Relaxed structures from a DFT study of these cases:
- a Si dangling bond (backed by three Si) with P in place of the Si near the interface of Al2O3 on Si(001)
- a Si dangling bond (backed by three Si) near the interface of Al2O3 on Si(001)

They can include metastable forms and reference structures, such as a clean host or a free molecule. Learned potentials proposed many of the starting structures, and made any amorphous part.

A periodic cell (Al54H3O93PSi103), relaxed in HSE06:
254
Lattice="10.8885 0 0 0 10.8885 0 0.0498 0.3116 31.9149" pbc="T T T"
O 1.428 4.231 0.078
O 4.007 7.1 0.116
Si 0.222 5.292 0.534
Si 5.119 5.966 0.527
Si 6.063 10.362 0.542
Si 8.368 2.585 0.552
P 7.769 8.741 0.572
Si 10.652 0.429 0.673
Si 2.544 3.185 0.718
Si 3.019 8.256 0.731
Si 6.879 1.329 1.847
Si 1.359 6.963 1.814
Si 6.8 7.087 1.842
Si 9.544 4.18 1.882
Si 9.38 9.694 1.885
Si 1.396 1.542 1.973
Si 4.11 4.36 1.975
Si 4.308 9.664 2.013
Si 5.505 2.84 3.141
Si 8.185 5.635 3.141
Si 2.834 0.162 3.231
Si 10.873 8.325 3.15
Si 10.876 2.868 3.33
Si 2.698 5.666 3.31
Si 8.193 0.159 3.383
Si 5.519 8.281 3.414
Si 6.84 4.24 4.522
Si 1.389 9.683 4.53
Si 4.144 1.548 4.596
Si 1.373 4.257 4.642
Si 9.541 6.97 4.565
Si 9.556 1.523 4.702
Si 4.08 6.962 4.69
Si 6.864 9.661 4.728
Si 5.479 5.566 5.948
Si 0.066 0.138 5.963
Si 5.473 0.178 5.998
Si 2.761 2.886 5.964
Si 8.177 2.921 5.975
Si 0.011 5.626 5.97
Si 8.235 8.296 6.019
Si 2.718 8.35 5.976
Si 1.408 1.509 7.331
Si 4.125 4.234 7.325
Si 9.55 4.262 7.34
Si 6.836 6.93 7.334
Si 1.383 6.978 7.342
Si 4.093 9.695 7.338
Si 9.602 9.68 7.341
Si 6.84 1.542 7.351
Si 2.747 0.153 8.711
Si 8.23 0.163 8.681
Si 0.027 2.873 8.679
Si 5.47 2.896 8.701
Si 2.771 5.604 8.675
Si 8.201 5.603 8.714
Si 0.048 8.338 8.714
Si 5.472 8.317 8.676
Si 4.117 1.52 10.037
Si 1.4 4.24 10.022
Si 6.862 9.679 10.025
Si 9.569 1.516 10.082
Si 6.844 4.239 10.066
Si 4.131 6.95 10.061
Si 9.561 6.992 10.05
Si 1.392 9.686 10.093
Si 5.522 0.186 11.357
Si 2.74 2.859 11.381
Si 8.175 2.866 11.434
Si 0.044 5.623 11.361
Si 5.532 5.623 11.436
Si 2.76 8.303 11.417
Si 8.206 8.333 11.43
Si 0.027 0.15 11.471
Si 4.16 4.186 12.687
Si 9.542 4.299 12.699
Si 4.186 9.694 12.666
Si 1.404 1.528 12.807
Si 6.83 1.491 12.829
Si 1.381 6.939 12.776
Si 6.903 6.975 12.848
Si 9.52 9.69 12.844
Si 2.822 5.527 14.003
Si 10.841 2.949 14.051
Si 5.529 8.428 14.097
Si 2.861 11.001 14.053
Si 5.451 2.872 14.158
Si 8.278 5.58 14.217
Si 10.879 8.282 14.158
Si 8.151 0.155 14.266
Si 4.156 6.973 15.257
Si 1.44 4.197 15.356
Si 1.447 9.676 15.354
Si 9.501 1.662 15.512
Si 6.837 4.201 15.525
Si 4.105 1.482 15.551
Si 9.602 6.947 15.677
Si 6.773 9.69 15.706
Si 0.471 0.61 16.391
Si 2.158 2.29 16.556
Si 5.702 5.909 16.638
Si 2.678 8.138 16.609
Si 0.522 5.809 16.755
Si 7.959 2.731 17.036
Si 7.98 8.109 17.018
Si 5.604 0.44 17.082
O 1.571 7.024 17.138
O 6.857 6.92 17.272
O 6.976 1.385 17.498
H 0.164 0.321 17.821
H 4.927 5.357 17.765
O 3.593 8.709 17.796
O 2.179 2.358 18.219
O 0.449 5.047 18.204
O 8.525 8.76 18.385
O 8.289 3.346 18.466
O 5.207 0.381 18.717
Al 1.067 3.625 19.247
Al 1.617 0.853 19.281
O 1.489 10.034 19.288
Al 7.035 0.888 19.4
Al 3.734 8.261 19.454
O 8.791 0.604 19.602
O 2.503 4.663 19.612
O 5.432 7.602 19.622
O 0.352 2.049 19.687
O 5.411 4.697 19.831
Al 1.164 6.042 19.756
O 7.922 5.605 19.864
Al 8.652 9.63 19.928
O 2.248 7.472 19.997
Al 7.644 3.768 20.143
Al 6.261 6.144 20.057
O 10.695 7.199 20.097
O 6.589 2.292 20.31
O 6.915 10.162 20.303
Al 4.455 0.214 20.402
Al 0.859 8.777 20.356
O 2.909 1.056 20.492
Al 9.84 1.592 20.63
Al 3.908 4.419 20.59
O 0.277 4.67 20.571
Al 9.125 6.624 20.704
O 4.293 9.408 20.681
O 10.17 9.617 20.812
Al 6.029 8.721 20.962
O 8.082 8.1 21.081
O 9.076 3.121 21.157
O 4.146 3.025 21.64
O 6.125 6.593 21.803
O 5.241 0.726 21.915
O 10.62 0.918 22.044
O 3.421 5.485 22.021
Al 2.824 1.893 22.055
Al 5.865 2.491 22.064
O 6.942 4.044 22.055
Al 10.448 4.432 22.144
O 1.381 9.193 22.114
O 9.095 5.683 22.231
O 1.545 3.105 22.384
Al 10.65 10.023 22.521
O 6.223 9.132 22.728
Al 4.671 6.454 22.764
O 7.376 1.66 22.905
Al 8.214 8.433 22.885
Al 6.676 10.923 22.908
Al 8.338 3.111 22.963
Al 2.187 4.632 22.988
O 0.733 5.593 23.053
Al 7.235 5.564 23.1
O 10.003 8.292 23.184
O 2.179 0.873 23.32
O 3.996 7.955 23.257
O 8.355 10.203 23.258
O 10.084 3.158 23.432
Al 2.437 8.752 23.407
Al 0.442 1.798 23.503
Al 10.916 6.979 23.946
O 5.309 2.721 23.979
O 5.5 5.556 23.998
O 7.663 7.141 23.958
O 10.756 10.808 24.246
O 7.976 4.341 24.303
Al 4.99 9.168 24.274
O 3.001 4.134 24.451
O 5.738 10.817 24.491
O 1.48 7.824 24.572
Al 4.767 4.192 24.716
O 3.208 9.741 24.716
Al 9.144 10.463 24.841
Al 2.153 0.425 25.076
Al 5.092 1.41 25.094
O 1.061 2.043 25.288
O 10.284 6.134 25.357
Al 8.891 5.054 25.588
Al 7.41 7.672 25.647
O 5.722 8.287 25.646
O 3.458 1.55 25.676
O 8.574 9.027 25.703
Al 2.353 3.122 25.854
O 8.55 0.576 26.195
Al 2.018 8.424 26.195
O 7.744 6.091 26.437
O 1.458 10.209 26.441
O 4.523 4.324 26.492
O 5.878 1.98 26.584
O 1.874 4.861 26.625
O 9.883 4.211 26.809
O 3.487 7.422 26.757
Al 0.294 5.731 26.924
Al 3.435 5.689 27.072
Al 7.363 1.344 27.198
O 0.82 7.503 27.178
Al 5.21 8.105 27.422
Al 8.249 9.742 27.363
O 2.798 2.848 27.728
Al 4.756 2.848 27.706
O 7.264 8.276 27.668
Al 0.433 10.851 27.749
O 9.96 9.713 27.949
Al 9.682 2.969 27.991
O 7.973 2.637 28.173
O 5.671 6.527 28.25
Al 7.636 6.58 28.162
O 7.081 10.868 28.244
O 10.631 1.514 28.325
O 4.719 9.409 28.403
O 9.455 6.879 28.523
Al 10.662 8.123 28.476
O 0.521 5.218 28.686
O 4.468 1.335 28.835
Al 1.925 4.187 28.788
O 3.346 5.26 28.843
O 1.813 10.944 28.946
Al 2.736 1.532 28.971
O 5.628 3.772 28.972
Al 5.493 10.722 29.166
O 7.979 5.219 29.285
Al 5.026 5.397 29.421
Al 7.316 3.631 29.534
Al 9.828 5.404 29.616
O 9.904 3.502 29.678
O 1.658 2.706 29.858
O 0.589 8.586 29.867
Al 10.872 2.078 30.166
Al 1.401 9.947 30.384
O 5.771 10.837 30.89
O 0.383 0.436 31.031
O 5.54 5.598 31.035
O 7.536 3.17 31.164
O 10.296 6.002 31.168
H 3.388 2.856 31.55
O 2.595 9.632 31.536
O 9.783 1.998 31.888
